DFT results

Formula	Symmetry	Case	Theory	Remark	Result
4H-SiC	-	vanadium replacing Si, 4H polytype, quasi-cubic (k) Si site, charge +1, no free-carrier scattering, 1e20 defects/cm³, averaged over directions	r2SCAN + T-matrix and Boltzmann transport	this method missed its lab check on dopants that give free carriers; the defect's scattering is probably a little low	lattice thermal conductivity at 300 K (with only the defect's force-constant change) 317 W/(m K)
bixbyite In$_2$O$_3$	Ia$\bar{3}$, #206	Zn replacing In (Zn$_\text{In}$), C2-symmetric In site, charge -1, no free-carrier scattering, 1e20 defects/cm³	PBEsol (partly with r2SCAN force constants) + T-matrix and Boltzmann transport	the same calculation in r2SCAN missed its lab check on dopants that give free carriers; the defect's scattering is probably a little low	lattice thermal conductivity at 300 K (with only the defect's force-constant change) 11.9 W/(m K)
zinc-blende GaSb	F$\bar{4}$3m, #216	B replacing Ga (B$_\text{Ga}$), neutral, 1e20 defects/cm³	PBEsol (partly with r2SCAN force constants) + T-matrix and Boltzmann transport	the same calculation in r2SCAN missed its lab check; the host's gap nearly or wholly closes in this functional	lattice thermal conductivity at 300 K (free paths limited by boundaries to 20 nm) 3.37 W/(m K); lattice thermal conductivity at 300 K (free paths limited by boundaries to 100 nm) 6.79 W/(m K); lattice thermal conductivity at 300 K (free paths limited by boundaries to 1000 nm) 13.3 W/(m K)
zinc-blende GaAs	-	C replacing As (C$_\text{As}$), charge -1, no free-carrier scattering, 1e20 defects/cm³	PBEsol (partly with r2SCAN force constants) + T-matrix and Boltzmann transport	the same calculation in r2SCAN missed its lab check on dopants that give free carriers	lattice thermal conductivity at 300 K (with only the defect's mass change) 31.3 W/(m K)
zinc indium gallium oxide (ZnInGaO$_4$)	R3m, #160	B replacing Ga (B$_\text{Ga}$), ordered model, charge +2, B relaxed off the site, no free-carrier scattering, averaged over directions	HSE06 (partly with r2SCAN force constants) + T-matrix and Boltzmann transport	the same calculation in r2SCAN missed its lab check on dopants that give free carriers; the defect's scattering is probably a little low; the real, disordered material conducts heat much less well	lattice thermal conductivity at 300 K (1e17 defects/cm³) 25.4 W/(m K); lattice thermal conductivity at 300 K (1e18 defects/cm³) 25.2 W/(m K); lattice thermal conductivity at 300 K (1e19 defects/cm³) 23.3 W/(m K); lattice thermal conductivity at 300 K (1e20 defects/cm³) 16.0 W/(m K); lattice thermal conductivity at 300 K (1e21 defects/cm³) 7.13 W/(m K)
B3 AlP	-	Sb replacing Al (Sb$_\text{Al}$), neutral	HSE06 (partly with r2SCAN force constants) + T-matrix and Boltzmann transport	the same calculation in r2SCAN missed its lab check; from a small supercell, whose images affect the defect strongly; rough, as an atom is too loosely held to be harmonic; the force constants are rough	lattice thermal conductivity at 300 K (1e17 defects/cm³) 104 W/(m K); lattice thermal conductivity at 300 K (1e18 defects/cm³) 97.0 W/(m K); lattice thermal conductivity at 300 K (1e19 defects/cm³) 70.7 W/(m K); lattice thermal conductivity at 300 K (1e20 defects/cm³) 27.8 W/(m K); lattice thermal conductivity at 300 K (1e21 defects/cm³) 6.61 W/(m K)
zinc-blende Ge$_{0.5}$Si$_{0.5}$	F$\bar{4}$3m, #216	Ta replacing Si (Ta$_\text{Si}$), ordered model, charge +1, Ta relaxed off the site, like an interstitial beside a vacancy, no free-carrier scattering	PBEsol (partly with r2SCAN force constants) + T-matrix and Boltzmann transport	the same calculation in r2SCAN missed its lab check on dopants that give free carriers; from a small supercell, whose images affect the defect strongly; the real, disordered material conducts heat much less well; the force constants are rough	lattice thermal conductivity at 300 K (1e17 defects/cm³) 107 W/(m K); lattice thermal conductivity at 300 K (1e18 defects/cm³) 96.9 W/(m K); lattice thermal conductivity at 300 K (1e19 defects/cm³) 61.2 W/(m K); lattice thermal conductivity at 300 K (1e20 defects/cm³) 24.5 W/(m K)
diamond (C)	-	Mn substitutional, defect charge -1, carrier-phonon scattering not included	HSE06 (partly with r2SCAN force constants) + T-matrix and Boltzmann transport	the same calculation in r2SCAN missed its lab check on dopants that give free carriers; from a small supercell, whose images affect the defect strongly	lattice thermal conductivity at 300 K (1e17 defects/cm³) 2590 W/(m K); lattice thermal conductivity at 300 K (1e18 defects/cm³) 2410 W/(m K); lattice thermal conductivity at 300 K (1e19 defects/cm³) 1680 W/(m K); lattice thermal conductivity at 300 K (1e20 defects/cm³) 665 W/(m K)
diamond cubic Si	Fd-3m	interstitial V, charge +2, 3 unpaired electrons, no free-carrier scattering, 1e20 defects/cm³	PBEsol (partly with r2SCAN force constants) + T-matrix and Boltzmann transport	the same calculation in r2SCAN missed its lab check on dopants that give free carriers; leaves out scattering by the defect's spin or reorientation	lattice thermal conductivity at 300 K (with only the defect's force-constant change, as if it had no mass) 101 W/(m K)
aluminum antimonide (AlSb)	F$\bar{4}$3m, #216	Te replacing Sb (Te$_\text{Sb}$), charge +1, no free-carrier scattering, 1e20 defects/cm³	PBEsol (partly with r2SCAN force constants) + T-matrix and Boltzmann transport	the same calculation in r2SCAN missed its lab check on dopants that give free carriers; the defect's scattering is probably a little low	lattice thermal conductivity at 300 K (with only the defect's force-constant change) 37.6 W/(m K)
wurtzite AlN	P6$_3$mc, #186	interstitial Ta atom (Ta$_\text{i}$), charge +5, no free-carrier scattering, averaged over directions	r2SCAN + T-matrix and Boltzmann transport	this method missed its lab check on dopants that give free carriers; the defect's scattering is probably a little low	lattice thermal conductivity at 300 K (1e17 defects/cm³) 341 W/(m K); lattice thermal conductivity at 300 K (1e18 defects/cm³) 316 W/(m K); lattice thermal conductivity at 300 K (1e19 defects/cm³) 212 W/(m K); lattice thermal conductivity at 300 K (1e20 defects/cm³) 71.1 W/(m K)
wurtzite ZnO	-	Mo replacing Zn (Mo$_\text{Zn}$), charge +4, no free-carrier scattering, averaged over directions	HSE06 (partly with r2SCAN force constants) + T-matrix and Boltzmann transport	the same calculation in r2SCAN missed its lab check on dopants that give free carriers; the defect's scattering is probably a little low; the change in the bonds probably reaches beyond the atoms calculated; rough, as an atom is too loosely held to be harmonic	lattice thermal conductivity at 300 K (1e17 defects/cm³) 53.7 W/(m K); lattice thermal conductivity at 300 K (1e18 defects/cm³) 50.8 W/(m K); lattice thermal conductivity at 300 K (1e19 defects/cm³) 38.7 W/(m K); lattice thermal conductivity at 300 K (1e20 defects/cm³) 18.7 W/(m K); lattice thermal conductivity at 300 K (1e21 defects/cm³) 6.20 W/(m K)
zinc-blende InAs	F$\bar{4}$3m, #216	Ga replacing In (Ga$_\text{In}$), neutral	r2SCAN + T-matrix and Boltzmann transport	this method missed its lab check; the host's gap nearly or wholly closes in this functional	lattice thermal conductivity at 300 K (1e17 defects/cm³) 24.2 W/(m K); lattice thermal conductivity at 300 K (1e18 defects/cm³) 24.1 W/(m K); lattice thermal conductivity at 300 K (1e19 defects/cm³) 23.5 W/(m K); lattice thermal conductivity at 300 K (1e20 defects/cm³) 19.9 W/(m K); lattice thermal conductivity at 300 K (1e21 defects/cm³) 11.4 W/(m K)
β-Si$_3$N$_4$	-	interstitial Mg atom (Mg$_\text{i}$), charge +2, no free-carrier scattering, averaged over directions	HSE06 (partly with r2SCAN force constants) + T-matrix and Boltzmann transport	the same calculation in r2SCAN missed its lab check on dopants that give free carriers; the defect's scattering is probably a little low; this method makes the pure crystal's conductivity far too high; rough, as an atom is too loosely held to be harmonic	lattice thermal conductivity at 300 K (1e17 defects/cm³) 204 W/(m K); lattice thermal conductivity at 300 K (1e18 defects/cm³) 203 W/(m K); lattice thermal conductivity at 300 K (1e19 defects/cm³) 194 W/(m K); lattice thermal conductivity at 300 K (1e20 defects/cm³) 145 W/(m K); lattice thermal conductivity at 300 K (1e21 defects/cm³) 60.5 W/(m K)
α-Al$_2$O$_3$	-	F replacing O (F$_\text{O}$), charge -1, F relaxed off the site, like an interstitial beside a vacancy, no free-carrier scattering, 1e20 defects/cm³	r2SCAN + T-matrix and Boltzmann transport	this method missed its lab check on dopants that give free carriers; the defect's scattering is probably a little low	lattice thermal conductivity at 300 K (perpendicular to c) 26.0 W/(m K); lattice thermal conductivity at 300 K (along c) 27.0 W/(m K)
cubic GaP	-	W replacing Ga (W$_\text{Ga}$), charge +1, 2 unpaired electrons, no free-carrier scattering, 1e20 defects/cm³	PBEsol (partly with r2SCAN force constants) + T-matrix and Boltzmann transport	the same calculation in r2SCAN missed its lab check on dopants that give free carriers; leaves out scattering by the defect's spin or reorientation; from a small supercell, whose images affect the defect strongly	lattice thermal conductivity at 300 K (with only the defect's mass change) 35.7 W/(m K)